DFT results

We ran r2SCAN + spin-orbit coupling on Sm3GaC [Pm-3m] (remark: The undoped crystal's own electrons and holes change the coefficient by 10 μV/K or more up to 10²⁰ per cm³ at 300 K, up to 10²¹ at 600 K and up to 10²¹ at 900 K, and the second set's often at heavier doping and lower temperature too. Those values hang on the overlap, and on giving electrons and holes the same relaxation time. r2SCAN can close a real gap) and found that its undoped Seebeck coefficient with scattering by density of states (300 K) is -11 μV/K, its undoped Seebeck coefficient with scattering by density of states (600 K) is -13 μV/K and its undoped Seebeck coefficient with scattering by density of states (900 K) is -22 μV/K. We ran r2SCAN on Hf7ZrO16 [I-4m2] and found that its refractive indices for light polarised (across c) is 2.220 and its refractive indices for light polarised (along c) is 2.109. When lutetium pyrosilicate [P2<sub>1</sub>/c, #14] is calculated with r2SCAN, the electronic permittivity is 3.13, the ionic permittivity is 5.84, the refractive index is 1.77, the birefringence is 0.052, the reflectance below the gap is 0.077 and the electronic polarisability is 13.5 Å³ per formula unit. As measured, Lu2Si2O7 (C2/m) has a refractive index of 1.74 (Ce-doped). When LaBiO<sub>3</sub> [R3c, #161] is calculated with r2SCAN (remark: signs depend on the cell's orientation), the electrons' part of the Pockels coefficient (r33) is -0.87 pm/V, the electrons' part of the Pockels coefficient (r13) is -0.74 pm/V, the electrons' part of the Pockels coefficient (r51) is -0.78 pm/V and the electrons' part of the Pockels coefficient (r22) is -0.39 pm/V.